Simulation summary

[DFT (LDA)] Sr/Ti co-substituted GaN in the layered hexagonal phase, kept flat, with cation-site fractions of 4.17% and 4.17%, respectively, unstressed, disorder represented by a single Ga₄₄Sr₂Ti₂N₄₈ quasirandom cell (remark: not checked against measurements): lattice parameter a = 3.325 Å, c = 4.655 Å
[PBE0-D3(BJ)//ωB97X-D3(BJ)] intermediate complex in the gas-phase protolytic reaction between PtF₆ and HI forming PtF₅I and HF, triplet, whose only reacting bonds are the old Pt-F and the new H-F (remark: not checked against measurements; strong spin-orbit coupling is left out): enthalpy change from the free reactants at 298 K = -219.0 kJ mol⁻¹
[DFT-r2SCAN] rock-salt MgO, Cu_Mg defect, M_tot = 2 μ_B at q = +1, M_tot = 1 μ_B at q = 0 (remark: such values missed their lab check): relaxation energy in charge state +1, from the equilibrium geometry of charge state 0 = 1.01 eV, S (q = +1, from the q = 0 geometry) = 15, effective mode energy in charge state +1, one-dimensional +1/0 configuration coordinate = 60 meV, relaxation energy in charge state 0, from the equilibrium geometry of charge state +1 = 1.15 eV, S (q = 0, from the q = +1 geometry) = 16, effective mode energy in charge state 0, one-dimensional +1/0 configuration coordinate = 64 meV
[HISS + transition-state theory with a kT/h prefactor] vacancy on an O site near the interface of SiO₂ with polar-face 4H-SiC (structure model 3), 1.9 Å into the amorphous SiO2 from interface 1, the Si face, (0001), of 4H-SiC against SiO2, total charge 0, reaction: Si-Si + H2 → Si-H + H-Si (remark: one path at one site in one model; the reactants have a lower arrangement; not checked against measurements): base-10 logarithm of the zero-point-corrected forward rate in s⁻¹ at 125 °C = -11.9, base-10 logarithm of the zero-point-corrected forward rate in s⁻¹ at 400 °C = -1.5
[harmonic transition-state theory on RPBE//rev-vdW-DF2] reaction Ir(CH2CHCHCH2)(Cp)* → Ir(cyclo[CCHCHCHCH])(CH2CHCHCH2)* + H* on Ir(111) precovered with 5.6 NH per nm², slab area 1.61 × 10⁻¹⁴ cm² per cell (remark: the layer rearranges into a lower form than its reference; the layer has a lower arrangement that the search missed; counts from the reactant's rearranged layer; the top may be too high, as its layer is in a higher form than the reactant's; the search may have missed a lower arrangement of the layer; may be too fast, as any rise to the separated fragments isn't counted; the reactant is unbound in this method, so this means little): base-10 logarithm of the forward reaction rate constant in s⁻¹ at 200 °C = 1.0, base-10 logarithm of the forward reaction rate constant in s⁻¹ at 300 °C = 3.0, base-10 logarithm of the forward reaction rate constant in s⁻¹ at 400 °C = 4.4
[PBE0-D3(BJ)//ωB97X-D3(BJ)] gas-phase ion-pair formation e⁻ + Co(C2Me2)(CO)2(NO) → Co(C2Me2)(CO)(NO)⁻ + CO⁺ + e⁻, C2Me2: 2-butyne (remark: not checked against measurements; the double hybrid and the other functionals disagree): 0 K thermochemical threshold energy = 14.00 eV
[ωB97M-V//ωB97X-D3(BJ)] gas-phase dissociation Co(CO)(NO)(NMe3)⁻ → Co(NO)(NMe3)⁻ (as loosely held pieces) + CO (remark: not checked against measurements; spin-contaminated): E_diss at 0 K = 1.78 eV
[r²SCAN on r²SCAN+rVV10 geometries] β-Si₃N₄(0001) slab terminated by 6.0 NH₂ and 6.0 NH per square nanometer of surface, C atom (in C12H29N3Ta; bonded to N and 3 C) of the adsorbed product of the step N-H* + Ta(NtBu)(NEt2)3 → N-Ta(NtBu)(NEt2)2* + HNEt2, coverage 0.67 × 10¹⁴ cm⁻² (remark: the product may have lower forms): ground-state Bader charge of C = 0.48 e, QTAIM charge of C in the presence of the core hole, including the hole's charge = -0.64 e, Bader electrons gained by the adsorbate upon core-hole creation (overestimates the charge transfer) = 0.12